magnesium indium gallium oxide (Mg3InGaO6) (R3m), 600 K by r²SCAN => phonon thermal conductivity (κ_ph) 10 W/mK, lattice contribution to thermal conductivity in the isotopically pure limit 10 W/mK, lattice thermal conductivity κ_L for 100 nm grains 7.0 W/mK, lattice thermal diffusivity 3.1 mm²/s, C_V/V 3.26 MJ/(m³ K), heat-capacity-weighted phonon–phonon linewidth in per cent of frequency 2.5
copper cobalt platinum sulfide (CuCoPtS4) (Imma), 600 K by r²SCAN => a-axis phonon thermal conductivity κ_ph 9.0 W/mK, lattice thermal conductivity κ_l in the b direction 10 W/mK, κ_L,c 8.4 W/mK
potassium hafnium oxide (K4Hf5O12) (P-3m1), 600 K by r²SCAN => a-axis phonon thermal conductivity κ_ph 2.4 W/mK, lattice thermal conductivity κ_l in the b direction 2.4 W/mK, κ_L,c 1.8 W/mK
MgCoGe2O6 (P-1), at 600 K by r2SCAN+U => a-axis phonon thermal conductivity κ_ph 6.7 W/mK, lattice thermal conductivity κ_l in the b direction 4.6 W/mK, κ_L,c 4.6 W/mK
rutile NiF2, 300 K by r2SCAN+U => phonon thermal conductivity (κ_ph) 18 W/mK, lattice contribution to thermal conductivity in the isotopically pure limit 19 W/mK, lattice thermal conductivity κ_L for 100 nm grains 13 W/mK, lattice thermal diffusivity 5.9 mm²/s, C_V/V 3.11 MJ/(m³ K), heat-capacity-weighted phonon–phonon linewidth in per cent of frequency 1.3
LaNiB3O7 (Cmme), 300 K by r2SCAN+U => phonon thermal conductivity (κ_ph) 11 W/mK, lattice contribution to thermal conductivity in the isotopically pure limit 11 W/mK, lattice thermal conductivity κ_L for 100 nm grains 7.0 W/mK, lattice thermal diffusivity 4.2 mm²/s, C_V/V 2.63 MJ/(m³ K), heat-capacity-weighted phonon–phonon linewidth in per cent of frequency 1.0
lithium strontium nitride (Li4SrN2) (I41/amd), 600 K by r²SCAN => phonon thermal conductivity (κ_ph) 4.0 W/mK, lattice contribution to thermal conductivity in the isotopically pure limit 4.1 W/mK, lattice thermal conductivity κ_L for 100 nm grains 3.6 W/mK, lattice thermal diffusivity 1.5 mm²/s, C_V/V 2.78 MJ/(m³ K), heat-capacity-weighted phonon–phonon linewidth in per cent of frequency 5.5
CrZrSbO6 (P42nm), 300 K by r2SCAN+U => a-axis phonon thermal conductivity κ_ph 16 W/mK, lattice thermal conductivity κ_l in the b direction 16 W/mK, κ_L,c 18 W/mK
sodium manganese phosphide (NaMnP) (P4/nmm), 600 K by r²SCAN => a-axis phonon thermal conductivity κ_ph 3.4 W/mK, lattice thermal conductivity κ_l in the b direction 3.4 W/mK, κ_L,c 1.5 W/mK
V2SiO5 (Fddd), 300 K by r2SCAN+U => a-axis phonon thermal conductivity κ_ph 17 W/mK, lattice thermal conductivity κ_l in the b direction 16 W/mK, κ_L,c 6.7 W/mK
Zr3O3N2 (Cmcm), 300 K by r²SCAN => a-axis phonon thermal conductivity κ_ph 16 W/mK, lattice thermal conductivity κ_l in the b direction 12 W/mK, κ_L,c 17 W/mK
Ca2AlSbO6 (P21/c), 300 K by r²SCAN => a-axis phonon thermal conductivity κ_ph 7.8 W/mK, lattice thermal conductivity κ_l in the b direction 7.5 W/mK, κ_L,c 8.0 W/mK
SrGeSeO6 (P312), 600 K by r²SCAN => a-axis phonon thermal conductivity κ_ph 6.4 W/mK, lattice thermal conductivity κ_l in the b direction 6.4 W/mK, κ_L,c 3.2 W/mK
olivine-type MgAl2S4, 600 K by r²SCAN => a-axis phonon thermal conductivity κ_ph 1.9 W/mK, lattice thermal conductivity κ_l in the b direction 2.8 W/mK, κ_L,c 3.7 W/mK
K2Mn(SeO3)2 (R-3m), 300 K by r2SCAN+U => a-axis phonon thermal conductivity κ_ph 1.7 W/mK, lattice thermal conductivity κ_l in the b direction 1.7 W/mK, κ_L,c 0.91 W/mK
ordered MgSn0.5Si0.5N2 (I-42m), 600 K by r²SCAN => a-axis phonon thermal conductivity κ_ph 23 W/mK, lattice thermal conductivity κ_l in the b direction 23 W/mK, κ_L,c 18 W/mK